Relaxed structures from a DFT study of the reaction SiMe3(NHSiMe3) → SiMe3* + NHSiMe3* (dissociative adsorption) on bare TiN(100)

They can include metastable forms and reference structures, such as a clean host or a free molecule. Learned potentials proposed many of the starting structures, and made any amorphous part.

A slab (C6H19N53Si2Ti52), relaxed in r2SCAN+rVV10 with the first 52 atoms held:
132
Lattice="10.77 0 0 0 10.77 0 0 0 25" pbc="T T F"
N 0 0 6
Ti 2.071 0.414 6
N 4.142 0.828 6
Ti 6.213 1.243 6
N 8.285 1.657 6
Ti 10.356 2.071 6
N 1.657 2.485 6
Ti 3.728 2.9 6
N 5.799 3.314 6
Ti 7.87 3.728 6
N 9.941 4.142 6
Ti 1.243 4.557 6
N 3.314 4.971 6
Ti 5.385 5.385 6
N 7.456 5.799 6
Ti 9.527 6.213 6
N 0.828 6.628 6
Ti 2.9 7.042 6
N 4.971 7.456 6
Ti 7.042 7.87 6
N 9.113 8.285 6
Ti 0.414 8.699 6
N 2.485 9.113 6
Ti 4.557 9.527 6
N 6.628 9.941 6
Ti 8.699 10.356 6
Ti 0 0 8.112
N 2.071 0.414 8.112
Ti 4.142 0.828 8.112
N 6.213 1.243 8.112
Ti 8.285 1.657 8.112
N 10.356 2.071 8.112
Ti 1.657 2.485 8.112
N 3.728 2.9 8.112
Ti 5.799 3.314 8.112
N 7.87 3.728 8.112
Ti 9.941 4.142 8.112
N 1.243 4.557 8.112
Ti 3.314 4.971 8.112
N 5.385 5.385 8.112
Ti 7.456 5.799 8.112
N 9.527 6.213 8.112
Ti 0.828 6.628 8.112
N 2.9 7.042 8.112
Ti 4.971 7.456 8.112
N 7.042 7.87 8.112
Ti 9.113 8.285 8.112
N 0.414 8.699 8.112
Ti 2.485 9.113 8.112
N 4.557 9.527 8.112
Ti 6.628 9.941 8.112
N 8.699 10.356 8.112
N 10.768 0.002 10.237
Ti 2.069 0.423 10.23
N 4.143 0.829 10.239
Ti 6.213 1.246 10.222
N 8.285 1.659 10.243
Ti 10.361 2.082 10.241
N 1.655 2.486 10.236
Ti 3.718 2.899 10.23
N 5.8 3.315 10.241
Ti 7.88 3.738 10.24
Ti 1.233 4.546 10.246
N 3.313 4.97 10.243
Ti 5.396 5.385 10.23
N 7.457 5.798 10.235
Ti 9.521 6.203 10.242
N 0.828 6.625 10.24
Ti 2.902 7.038 10.221
N 4.972 7.456 10.24
Ti 7.045 7.86 10.234
N 9.113 8.282 10.237
Ti 0.413 8.698 10.222
N 2.485 9.113 10.24
Ti 4.558 9.528 10.224
N 6.628 9.941 10.241
Ti 8.697 10.356 10.224
N 9.941 4.143 10.255
Ti 4.146 0.826 12.233
Ti 8.28 1.654 12.238
Ti 5.794 3.308 12.232
Ti 3.321 4.976 12.234
Ti 0.835 6.637 12.228
Ti 4.966 7.46 12.233
Ti 9.115 8.289 12.229
Ti 2.486 9.113 12.233
Ti 6.628 9.943 12.235
Ti 10.764 10.764 12.226
Ti 1.662 2.481 12.26
Ti 9.94 4.142 12.29
Ti 7.449 5.798 12.262
N 2.073 0.405 12.379
N 6.212 1.24 12.391
N 10.353 2.064 12.385
N 3.734 2.899 12.387
N 7.866 3.717 12.384
N 1.248 4.566 12.408
N 5.378 5.384 12.386
N 9.531 6.221 12.387
N 2.901 7.046 12.391
N 7.04 7.879 12.386
N 0.416 8.7 12.387
N 4.556 9.528 12.391
N 8.699 10.355 12.392
H 1.353 1.541 14.467
H 7.447 4.823 14.509
H 7.468 6.629 14.459
H 2.049 3.186 14.624
H 0.3 4.853 14.71
H 10.409 7.601 14.736
H 9.249 1.417 14.827
C 7.582 5.74 15.095
C 1.557 2.364 15.16
N 10.31 4.475 15.272
H 6.758 5.781 15.813
C 10.11 7.377 15.765
C 9.364 1.74 15.867
H 2.296 1.981 15.868
Si 9.264 5.719 15.929
Si 0.001 2.96 16.021
H 9.442 8.18 16.09
H 8.417 2.181 16.19
H 0.24 7.424 16.384
H 9.537 0.846 16.473
C 8.908 5.434 17.745
C 0.448 3.096 17.838
H 8.415 4.478 17.934
H 1.155 3.909 18.022
H 0.937 2.164 18.137
H 8.219 6.218 18.074
H 9.798 5.489 18.371
H 10.36 3.238 18.494

A slab (C6H19N53Si2Ti52), relaxed in r2SCAN+rVV10 with the first 52 atoms held:
132
Lattice="10.77 0 0 0 10.77 0 0 0 25" pbc="T T F"
N 0 0 6
Ti 2.071 0.414 6
N 4.142 0.828 6
Ti 6.213 1.243 6
N 8.285 1.657 6
Ti 10.356 2.071 6
N 1.657 2.485 6
Ti 3.728 2.9 6
N 5.799 3.314 6
Ti 7.87 3.728 6
N 9.941 4.142 6
Ti 1.243 4.557 6
N 3.314 4.971 6
Ti 5.385 5.385 6
N 7.456 5.799 6
Ti 9.527 6.213 6
N 0.828 6.628 6
Ti 2.9 7.042 6
N 4.971 7.456 6
Ti 7.042 7.87 6
N 9.113 8.285 6
Ti 0.414 8.699 6
N 2.485 9.113 6
Ti 4.557 9.527 6
N 6.628 9.941 6
Ti 8.699 10.356 6
Ti 0 0 8.112
N 2.071 0.414 8.112
Ti 4.142 0.828 8.112
N 6.213 1.243 8.112
Ti 8.285 1.657 8.112
N 10.356 2.071 8.112
Ti 1.657 2.485 8.112
N 3.728 2.9 8.112
Ti 5.799 3.314 8.112
N 7.87 3.728 8.112
Ti 9.941 4.142 8.112
N 1.243 4.557 8.112
Ti 3.314 4.971 8.112
N 5.385 5.385 8.112
Ti 7.456 5.799 8.112
N 9.527 6.213 8.112
Ti 0.828 6.628 8.112
N 2.9 7.042 8.112
Ti 4.971 7.456 8.112
N 7.042 7.87 8.112
Ti 9.113 8.285 8.112
N 0.414 8.699 8.112
Ti 2.485 9.113 8.112
N 4.557 9.527 8.112
Ti 6.628 9.941 8.112
N 8.699 10.356 8.112
N 10.768 0 10.24
Ti 2.07 0.417 10.22
N 4.141 0.831 10.237
Ti 6.212 1.251 10.227
N 8.284 1.659 10.236
Ti 10.355 2.073 10.224
N 1.659 2.487 10.243
Ti 3.738 2.911 10.247
Ti 7.857 3.733 10.241
N 9.941 4.143 10.242
Ti 1.251 4.558 10.23
N 3.317 4.971 10.237
Ti 5.387 5.374 10.244
N 7.454 5.798 10.241
Ti 9.521 6.211 10.231
N 0.827 6.627 10.242
Ti 2.902 7.034 10.229
N 4.972 7.454 10.236
Ti 7.043 7.864 10.235
N 9.112 8.283 10.242
Ti 0.412 8.698 10.224
N 2.486 9.112 10.241
Ti 4.562 9.529 10.225
N 6.627 9.941 10.234
Ti 8.693 10.353 10.23
N 5.799 3.313 10.256
Ti 0.002 0 12.235
Ti 4.132 0.82 12.223
Ti 8.294 1.659 12.225
Ti 1.651 2.483 12.236
Ti 9.947 4.145 12.235
Ti 0.827 6.629 12.236
Ti 4.97 7.469 12.224
Ti 9.113 8.284 12.237
Ti 2.481 9.114 12.233
Ti 6.625 9.947 12.241
Ti 5.807 3.294 12.302
Ti 3.315 4.976 12.253
Ti 7.453 5.8 12.257
N 2.068 0.412 12.391
N 6.214 1.239 12.352
N 10.359 2.071 12.393
N 3.724 2.889 12.41
N 7.88 3.723 12.39
N 1.24 4.558 12.395
N 5.383 5.387 12.38
N 9.531 6.216 12.394
N 2.898 7.05 12.384
N 7.04 7.875 12.391
N 0.414 8.699 12.392
N 4.551 9.53 12.392
N 8.703 10.358 12.389
H 7.336 10.658 14.487
H 3.278 4.421 14.577
H 7.564 5.008 14.569
H 3.775 6.132 14.685
H 6.624 6.529 14.685
H 5.57 10.576 14.754
H 4.734 2.576 14.856
H 8.739 2.548 14.954
C 6.535 0.025 15.222
N 5.633 2.945 15.165
C 3.753 5.178 15.218
C 6.922 5.62 15.218
Si 5.449 4.591 15.775
Si 6.621 1.738 15.989
C 8.377 2.371 15.973
H 6.693 10.053 16.009
H 3.082 5.304 16.072
H 7.539 5.933 16.064
H 9.051 1.652 16.446
H 8.473 3.317 16.514
C 5.441 4.735 17.645
H 5.018 1.175 17.803
C 6.075 1.456 17.762
H 5.23 5.783 17.887
H 4.667 4.127 18.117
H 6.401 4.49 18.101
H 6.647 0.623 18.18
H 6.215 2.314 18.417

A slab (C6H19N53Si2Ti52), relaxed in r2SCAN+rVV10 with the first 52 atoms held:
132
Lattice="10.77 0 0 0 10.77 0 0 0 25" pbc="T T F"
N 0 0 6
Ti 2.071 0.414 6
N 4.142 0.828 6
Ti 6.213 1.243 6
N 8.285 1.657 6
Ti 10.356 2.071 6
N 1.657 2.485 6
Ti 3.728 2.9 6
N 5.799 3.314 6
Ti 7.87 3.728 6
N 9.941 4.142 6
Ti 1.243 4.557 6
N 3.314 4.971 6
Ti 5.385 5.385 6
N 7.456 5.799 6
Ti 9.527 6.213 6
N 0.828 6.628 6
Ti 2.9 7.042 6
N 4.971 7.456 6
Ti 7.042 7.87 6
N 9.113 8.285 6
Ti 0.414 8.699 6
N 2.485 9.113 6
Ti 4.557 9.527 6
N 6.628 9.941 6
Ti 8.699 10.356 6
Ti 0 0 8.112
N 2.071 0.414 8.112
Ti 4.142 0.828 8.112
N 6.213 1.243 8.112
Ti 8.285 1.657 8.112
N 10.356 2.071 8.112
Ti 1.657 2.485 8.112
N 3.728 2.9 8.112
Ti 5.799 3.314 8.112
N 7.87 3.728 8.112
Ti 9.941 4.142 8.112
N 1.243 4.557 8.112
Ti 3.314 4.971 8.112
N 5.385 5.385 8.112
Ti 7.456 5.799 8.112
N 9.527 6.213 8.112
Ti 0.828 6.628 8.112
N 2.9 7.042 8.112
Ti 4.971 7.456 8.112
N 7.042 7.87 8.112
Ti 9.113 8.285 8.112
N 0.414 8.699 8.112
Ti 2.485 9.113 8.112
N 4.557 9.527 8.112
Ti 6.628 9.941 8.112
N 8.699 10.356 8.112
N -0.001 0 10.243
Ti 2.068 0.411 10.22
N 4.143 0.828 10.24
Ti 6.224 1.245 10.231
N 8.286 1.658 10.235
Ti 10.346 2.08 10.246
N 1.654 2.486 10.24
Ti 3.727 2.9 10.221
N 5.801 3.315 10.237
Ti 7.88 3.723 10.241
Ti 1.233 4.563 10.242
N 3.312 4.97 10.237
Ti 5.387 5.386 10.223
N 7.459 5.798 10.243
Ti 9.537 6.204 10.24
N 0.827 6.626 10.235
Ti 2.89 7.039 10.234
N 4.97 7.455 10.241
Ti 7.045 7.87 10.222
N 9.114 8.284 10.241
Ti 0.415 8.688 10.23
N 2.485 9.112 10.239
Ti 4.557 9.526 10.224
N 6.629 9.941 10.239
Ti 8.699 10.366 10.231
N 9.941 4.142 10.254
Ti 4.143 0.827 12.233
Ti 1.666 2.479 12.229
Ti 5.792 3.319 12.227
Ti 3.319 4.968 12.23
Ti 7.453 5.803 12.239
Ti 4.972 7.455 12.235
Ti 9.107 8.29 12.232
Ti 2.489 9.117 12.234
Ti 6.625 9.937 12.234
Ti 0.006 10.762 12.235
Ti 8.28 1.651 12.26
Ti 9.941 4.144 12.287
Ti 0.827 6.634 12.262
N 2.075 0.412 12.392
N 6.204 1.24 12.38
N 10.366 2.066 12.408
N 3.729 2.898 12.388
N 7.864 3.73 12.386
N 1.25 4.552 12.387
N 5.384 5.384 12.392
N 9.516 6.217 12.385
N 2.908 7.044 12.386
N 7.04 7.872 12.393
N 0.414 8.705 12.386
N 4.557 9.527 12.391
N 8.698 10.349 12.387
H 1.651 6.586 14.445
H 7.33 1.933 14.487
H 10.617 6.642 14.53
H 8.999 1.284 14.592
H 10.653 3.02 14.715
H 2.615 3.649 14.772
H 7.219 4.822 14.821
C 0.772 6.497 15.099
C 8.177 1.742 15.157
N 10.272 3.771 15.288
C 2.399 3.973 15.795
H 0.846 7.325 15.807
H 7.837 0.98 15.863
C 7.527 4.702 15.864
Si 0.74 4.821 15.946
Si 8.755 3.302 16.025
H 3.204 4.652 16.095
H 7.958 5.649 16.201
H 2.453 3.09 16.437
H 6.626 4.519 16.456
C 8.878 2.859 17.844
C 0.435 5.189 17.756
H 10.247 5.684 17.929
H 9.694 2.157 18.036
H 7.947 2.364 18.134
H 1.215 5.878 18.092
H 0.479 4.301 18.387
H 9.009 3.718 18.5

A slab (C6H19N53Si2Ti52), relaxed in r2SCAN+rVV10 with the first 52 atoms held:
132
Lattice="10.77 0 0 0 10.77 0 0 0 25" pbc="T T F"
N 0 0 6
Ti 2.071 0.414 6
N 4.142 0.828 6
Ti 6.214 1.243 6
N 8.285 1.657 6
Ti 10.356 2.071 6
N 1.657 2.485 6
Ti 3.728 2.9 6
N 5.799 3.314 6
Ti 7.87 3.728 6
N 9.942 4.142 6
Ti 1.243 4.557 6
N 3.314 4.971 6
Ti 5.385 5.385 6
N 7.456 5.799 6
Ti 9.527 6.214 6
N 0.828 6.628 6
Ti 2.9 7.042 6
N 4.971 7.456 6
Ti 7.042 7.87 6
N 9.113 8.285 6
Ti 0.414 8.699 6
N 2.485 9.113 6
Ti 4.557 9.527 6
N 6.628 9.942 6
Ti 8.699 10.356 6
Ti 0 0 8.112
N 2.071 0.414 8.112
Ti 4.142 0.828 8.112
N 6.214 1.243 8.112
Ti 8.285 1.657 8.112
N 10.356 2.071 8.112
Ti 1.657 2.485 8.112
N 3.728 2.9 8.112
Ti 5.799 3.314 8.112
N 7.87 3.728 8.112
Ti 9.942 4.142 8.112
N 1.243 4.557 8.112
Ti 3.314 4.971 8.112
N 5.385 5.385 8.112
Ti 7.456 5.799 8.112
N 9.527 6.214 8.112
Ti 0.828 6.628 8.112
N 2.9 7.042 8.112
Ti 4.971 7.456 8.112
N 7.042 7.87 8.112
Ti 9.113 8.285 8.112
N 0.414 8.699 8.112
Ti 2.485 9.113 8.112
N 4.557 9.527 8.112
Ti 6.628 9.942 8.112
N 8.699 10.356 8.112
N 0.001 0 10.239
Ti 2.071 0.418 10.222
N 4.143 0.831 10.244
Ti 6.218 1.252 10.241
N 8.282 1.659 10.236
Ti 10.345 2.071 10.232
N 1.657 2.486 10.241
Ti 3.737 2.909 10.24
Ti 7.861 3.719 10.245
N 9.942 4.141 10.242
Ti 1.255 4.557 10.23
N 3.316 4.969 10.235
Ti 5.378 5.375 10.242
N 7.456 5.796 10.24
Ti 9.53 6.21 10.22
N 0.829 6.626 10.24
Ti 2.903 7.031 10.235
N 4.971 7.454 10.237
Ti 7.041 7.869 10.222
N 9.113 8.286 10.24
Ti 0.416 8.698 10.224
N 2.486 9.112 10.241
Ti 4.555 9.528 10.223
N 6.627 9.943 10.237
Ti 8.697 10.366 10.23
N 5.799 3.314 10.254
Ti 4.139 0.825 12.238
Ti 1.651 2.48 12.233
Ti 9.948 4.148 12.234
Ti 7.463 5.808 12.228
Ti 0.824 6.631 12.233
Ti 4.972 7.461 12.231
Ti 9.115 8.285 12.232
Ti 2.486 9.114 12.235
Ti 6.623 9.935 12.227
Ti 0.004 10.767 12.233
Ti 8.289 1.654 12.259
Ti 5.799 3.314 12.284
Ti 3.308 4.969 12.263
N 2.069 0.412 12.391
N 6.211 1.236 12.386
N 10.362 2.071 12.388
N 3.725 2.888 12.384
N 7.876 3.738 12.408
N 1.236 4.555 12.386
N 5.389 5.392 12.386
N 9.529 6.217 12.391
N 2.898 7.05 12.387
N 7.044 7.872 12.385
N 0.414 8.699 12.391
N 4.557 9.526 12.392
N 8.701 10.347 12.378
H 7.905 0.77 14.453
H 3.349 3.992 14.508
H 3.306 5.799 14.475
H 8.713 2.358 14.665
H 6.943 4.069 14.714
H 6.265 6.816 14.718
H 5.074 0.701 14.907
C 3.45 4.908 15.103
C 8.175 1.55 15.175
N 6.201 3.704 15.309
C 5.94 6.614 15.744
H 2.625 4.914 15.819
C 5.229 0.999 15.95
H 8.89 1.087 15.86
Si 5.133 4.941 15.939
H 5.243 7.409 16.025
Si 6.658 2.197 16.068
H 4.298 1.443 16.313
H 6.821 6.704 16.386
H 5.413 0.09 16.529
C 4.791 4.682 17.761
C 7.144 2.353 17.873
H 7.868 3.158 18.027
H 4.319 3.719 17.972
H 4.091 5.458 18.083
H 7.622 1.419 18.183
H 5.687 4.764 18.377
H 6.301 2.526 18.541

A slab (C6H19N53Si2Ti52), relaxed in r2SCAN+rVV10 with the first 52 atoms held:
132
Lattice="10.77 0 0 0 10.77 0 0 0 25" pbc="T T F"
N 0 0 6
Ti 2.071 0.414 6
N 4.142 0.828 6
Ti 6.213 1.243 6
N 8.285 1.657 6
Ti 10.356 2.071 6
N 1.657 2.485 6
Ti 3.728 2.9 6
N 5.799 3.314 6
Ti 7.87 3.728 6
N 9.941 4.142 6
Ti 1.243 4.557 6
N 3.314 4.971 6
Ti 5.385 5.385 6
N 7.456 5.799 6
Ti 9.527 6.213 6
N 0.828 6.628 6
Ti 2.9 7.042 6
N 4.971 7.456 6
Ti 7.042 7.87 6
N 9.113 8.285 6
Ti 0.414 8.699 6
N 2.485 9.113 6
Ti 4.557 9.527 6
N 6.628 9.941 6
Ti 8.699 10.356 6
Ti 0 0 8.112
N 2.071 0.414 8.112
Ti 4.142 0.828 8.112
N 6.213 1.243 8.112
Ti 8.285 1.657 8.112
N 10.356 2.071 8.112
Ti 1.657 2.485 8.112
N 3.728 2.9 8.112
Ti 5.799 3.314 8.112
N 7.87 3.728 8.112
Ti 9.941 4.142 8.112
N 1.243 4.557 8.112
Ti 3.314 4.971 8.112
N 5.385 5.385 8.112
Ti 7.456 5.799 8.112
N 9.527 6.213 8.112
Ti 0.828 6.628 8.112
N 2.9 7.042 8.112
Ti 4.971 7.456 8.112
N 7.042 7.87 8.112
Ti 9.113 8.285 8.112
N 0.414 8.699 8.112
Ti 2.485 9.113 8.112
N 4.557 9.527 8.112
Ti 6.628 9.941 8.112
N 8.699 10.356 8.112
N 10.768 0.002 10.236
Ti 2.062 0.414 10.216
N 4.147 0.83 10.235
Ti 6.24 1.249 10.206
Ti 10.328 2.074 10.227
N 1.653 2.484 10.234
Ti 3.731 2.896 10.212
N 5.803 3.314 10.236
N 9.939 4.141 10.236
Ti 1.222 4.556 10.234
N 3.315 4.97 10.237
Ti 5.406 5.39 10.231
N 7.461 5.794 10.24
N 0.825 6.625 10.238
Ti 2.89 7.042 10.227
N 4.971 7.459 10.236
Ti 7.056 7.868 10.233
N 9.113 8.292 10.24
Ti 0.406 8.692 10.232
N 2.483 9.115 10.235
Ti 4.558 9.532 10.217
N 6.629 9.942 10.238
Ti 8.699 10.38 10.235
N 8.285 1.657 10.263
Ti 7.889 3.711 10.251
Ti 9.521 6.206 10.254
Ti 0.015 0.026 12.247
Ti 4.135 0.824 12.222
Ti 1.694 2.486 12.219
Ti 5.792 3.294 12.221
Ti 3.332 4.962 12.228
Ti 0.922 6.648 12.234
Ti 4.95 7.472 12.23
Ti 9.106 8.366 12.23
Ti 2.488 9.132 12.228
Ti 6.609 9.941 12.232
N 6.188 1.237 12.328
Ti 9.961 4.037 12.256
Ti 7.354 5.797 12.255
N 2.079 0.419 12.379
N 10.376 2.066 12.35
N 3.733 2.895 12.387
N 7.861 3.732 12.373
N 1.255 4.557 12.375
N 5.375 5.383 12.393
N 2.902 7.048 12.399
N 7.038 7.875 12.384
N 0.418 8.699 12.374
N 4.552 9.534 12.388
N 8.698 10.347 12.388
Ti 8.257 1.622 12.536
N 9.535 6.217 12.678
Si 9.465 5.977 14.413
N 8.209 1.667 14.522
H 9.841 3.396 14.54
H 6.974 5.36 14.578
H 10.734 10.226 14.555
H 7.657 2.438 14.885
H 7.775 9.28 14.883
C 10.2 4.336 14.987
H 0.52 4.352 14.965
H 0.402 1.09 15.117
C 7.695 6.03 15.07
H 7.273 7.036 15.073
H 0.744 7.262 15.06
H 10.087 8.283 15.177
C 10.454 7.27 15.339
C 10.61 0.187 15.367
Si 8.809 0.615 15.727
C 7.799 9.803 15.845
H 9.885 4.25 16.033
H 7.731 5.679 16.106
H 6.765 10.045 16.109
H 0.326 10.493 16.232
H 10.4 7.063 16.413
H 8.18 9.103 16.594
C 8.758 1.44 17.412
H 9.432 2.299 17.458
H 7.75 1.793 17.647
H 9.054 0.747 18.204

A slab (C6H19N53Si2Ti52), relaxed in r2SCAN+rVV10 with the first 52 atoms held:
132
Lattice="10.77 0 0 0 10.77 0 0 0 25" pbc="T T F"
N 0 0 6
Ti 2.071 0.414 6
N 4.142 0.828 6
Ti 6.213 1.243 6
N 8.285 1.657 6
Ti 10.356 2.071 6
N 1.657 2.485 6
Ti 3.728 2.9 6
N 5.799 3.314 6
Ti 7.87 3.728 6
N 9.941 4.142 6
Ti 1.243 4.557 6
N 3.314 4.971 6
Ti 5.385 5.385 6
N 7.456 5.799 6
Ti 9.527 6.213 6
N 0.828 6.628 6
Ti 2.9 7.042 6
N 4.971 7.456 6
Ti 7.042 7.87 6
N 9.113 8.285 6
Ti 0.414 8.699 6
N 2.485 9.113 6
Ti 4.557 9.527 6
N 6.628 9.941 6
Ti 8.699 10.356 6
Ti 0 0 8.112
N 2.071 0.414 8.112
Ti 4.142 0.828 8.112
N 6.213 1.243 8.112
Ti 8.285 1.657 8.112
N 10.356 2.071 8.112
Ti 1.657 2.485 8.112
N 3.728 2.9 8.112
Ti 5.799 3.314 8.112
N 7.87 3.728 8.112
Ti 9.941 4.142 8.112
N 1.243 4.557 8.112
Ti 3.314 4.971 8.112
N 5.385 5.385 8.112
Ti 7.456 5.799 8.112
N 9.527 6.213 8.112
Ti 0.828 6.628 8.112
N 2.9 7.042 8.112
Ti 4.971 7.456 8.112
N 7.042 7.87 8.112
Ti 9.113 8.285 8.112
N 0.414 8.699 8.112
Ti 2.485 9.113 8.112
N 4.557 9.527 8.112
Ti 6.628 9.941 8.112
N 8.699 10.356 8.112
N 10.768 0.002 10.238
Ti 2.07 0.416 10.215
N 4.151 0.831 10.234
Ti 6.248 1.246 10.23
Ti 10.32 2.073 10.233
N 1.652 2.483 10.237
Ti 3.735 2.895 10.215
N 5.803 3.313 10.237
Ti 7.881 3.714 10.234
N 9.938 4.142 10.24
Ti 1.229 4.554 10.227
N 3.317 4.969 10.237
Ti 5.403 5.387 10.231
N 7.458 5.796 10.24
Ti 9.519 6.21 10.244
N 0.825 6.623 10.236
Ti 2.891 7.042 10.223
N 4.97 7.459 10.236
Ti 7.056 7.873 10.241
N 9.111 8.291 10.236
Ti 0.402 8.69 10.229
N 2.484 9.116 10.235
Ti 4.565 9.536 10.218
N 6.629 9.941 10.239
Ti 8.688 10.37 10.223
N 8.286 1.656 10.264
Ti 0.009 0.02 12.229
Ti 4.133 0.828 12.222
Ti 1.684 2.485 12.224
Ti 5.798 3.297 12.231
Ti 9.958 4.051 12.241
Ti 3.333 4.959 12.228
Ti 0.922 6.639 12.229
Ti 4.947 7.469 12.228
Ti 9.117 8.362 12.233
Ti 2.482 9.131 12.225
N 7.867 3.74 12.336
Ti 7.352 5.797 12.252
Ti 6.614 9.935 12.253
N 8.705 10.337 12.349
N 2.074 0.417 12.387
N 6.204 1.241 12.379
N 10.369 2.072 12.387
N 3.729 2.895 12.383
N 1.25 4.557 12.373
N 5.375 5.382 12.391
N 2.899 7.045 12.396
N 7.037 7.872 12.385
N 0.42 8.701 12.374
N 4.544 9.531 12.371
Ti 8.259 1.638 12.55
N 9.533 6.213 12.692
Si 9.362 6.188 14.437
N 8.293 1.636 14.534
H 5.646 10.204 14.58
H 7.239 4.835 14.714
H 10.155 3.839 14.849
H 6.866 6.585 14.773
H 9.324 8.713 14.791
H 9.225 1.767 14.912
H 5.164 2.385 14.852
H 7.256 9.513 14.912
C 7.606 5.819 15.023
H 0.719 4.98 15.052
H 0.143 8.04 15.115
C 10.419 4.841 15.214
C 9.843 7.838 15.207
C 6.471 10.169 15.304
Si 7.151 1.117 15.698
C 5.673 2.272 15.818
H 7.661 5.788 16.116
H 5.971 3.268 16.155
H 6.063 9.676 16.191
H 10.228 4.822 16.292
H 9.584 7.815 16.27
H 4.926 1.893 16.523
H 8.795 0.309 17.381
C 7.977 1.035 17.382
H 8.395 2.006 17.66
H 7.274 0.74 18.165

A slab (C6H19N53Si2Ti52), relaxed in r2SCAN+rVV10 with the first 52 atoms held:
132
Lattice="10.77 0 0 0 10.77 0 0 0 25" pbc="T T F"
N 0 0 6
Ti 2.071 0.414 6
N 4.142 0.828 6
Ti 6.213 1.243 6
N 8.285 1.657 6
Ti 10.356 2.071 6
N 1.657 2.485 6
Ti 3.728 2.9 6
N 5.799 3.314 6
Ti 7.87 3.728 6
N 9.941 4.142 6
Ti 1.243 4.557 6
N 3.314 4.971 6
Ti 5.385 5.385 6
N 7.456 5.799 6
Ti 9.527 6.213 6
N 0.828 6.628 6
Ti 2.9 7.042 6
N 4.971 7.456 6
Ti 7.042 7.87 6
N 9.113 8.285 6
Ti 0.414 8.699 6
N 2.485 9.113 6
Ti 4.557 9.527 6
N 6.628 9.941 6
Ti 8.699 10.356 6
Ti 0 0 8.112
N 2.071 0.414 8.112
Ti 4.142 0.828 8.112
N 6.213 1.243 8.112
Ti 8.285 1.657 8.112
N 10.356 2.071 8.112
Ti 1.657 2.485 8.112
N 3.728 2.9 8.112
Ti 5.799 3.314 8.112
N 7.87 3.728 8.112
Ti 9.941 4.142 8.112
N 1.243 4.557 8.112
Ti 3.314 4.971 8.112
N 5.385 5.385 8.112
Ti 7.456 5.799 8.112
N 9.527 6.213 8.112
Ti 0.828 6.628 8.112
N 2.9 7.042 8.112
Ti 4.971 7.456 8.112
N 7.042 7.87 8.112
Ti 9.113 8.285 8.112
N 0.414 8.699 8.112
Ti 2.485 9.113 8.112
N 4.557 9.527 8.112
Ti 6.628 9.941 8.112
N 8.699 10.356 8.112
N 10.768 0 10.238
Ti 2.07 0.415 10.214
N 4.151 0.83 10.233
Ti 6.249 1.246 10.229
Ti 10.32 2.068 10.228
N 1.652 2.483 10.238
Ti 3.736 2.895 10.215
N 5.803 3.313 10.237
Ti 7.877 3.714 10.228
N 9.938 4.142 10.239
Ti 1.233 4.555 10.223
N 3.319 4.969 10.236
Ti 5.405 5.388 10.235
N 7.459 5.797 10.239
N 0.825 6.623 10.236
Ti 2.89 7.042 10.225
N 4.972 7.459 10.239
Ti 7.061 7.874 10.248
N 9.112 8.292 10.233
Ti 0.398 8.688 10.236
N 2.484 9.115 10.236
Ti 4.566 9.534 10.216
N 6.629 9.942 10.24
Ti 8.689 10.365 10.226
N 8.285 1.656 10.262
Ti 9.518 6.215 10.256
Ti 0.01 0.021 12.23
Ti 4.132 0.827 12.22
Ti 1.682 2.485 12.224
Ti 5.799 3.296 12.232
Ti 9.956 4.05 12.23
Ti 3.336 4.956 12.228
Ti 0.929 6.632 12.231
Ti 4.949 7.469 12.231
Ti 9.112 8.364 12.245
Ti 2.482 9.131 12.226
N 7.869 3.74 12.327
Ti 7.354 5.796 12.254
Ti 6.609 9.938 12.251
N 8.702 10.345 12.346
N 2.074 0.417 12.387
N 6.203 1.24 12.376
N 10.368 2.073 12.388
N 3.729 2.894 12.38
N 1.25 4.553 12.373
N 5.376 5.38 12.396
N 2.902 7.043 12.398
N 7.035 7.87 12.395
N 0.423 8.7 12.379
N 4.544 9.531 12.369
Ti 8.26 1.64 12.548
N 9.541 6.205 12.674
Si 9.388 6.322 14.415
N 8.265 1.664 14.534
H 8.973 8.905 14.516
H 6.84 5.939 14.597
H 5.422 10.365 14.691
H 5.137 2.534 14.811
H 7.036 9.631 14.809
H 9.176 1.866 14.933
H 7.79 4.481 14.956
C 7.776 5.571 15.041
C 9.505 8.103 15.046
H 10.755 4.327 15.105
H 0.984 5.773 15.068
H 10.549 8.414 15.118
C 10.754 5.402 15.316
C 6.322 10.295 15.311
Si 7.081 1.215 15.688
C 5.644 2.425 15.778
H 5.966 3.418 16.1
H 7.695 5.828 16.102
H 9.073 8.112 16.053
H 6.024 9.775 16.227
H 10.613 5.526 16.395
H 4.884 2.077 16.486
H 8.669 0.373 17.409
C 7.878 1.127 17.385
H 8.327 2.086 17.657
H 7.151 0.871 18.161
